orthorhombic InAl5P2As4 (Pmm2, #25) was studied in PET-OMat-S (machine-learned potential), where its compression modulus equals 68 GPa.

trigonal SiGe11 (P3m1, #156) was studied in PBE, where its atomic volume equals 23.6 A^3/atom.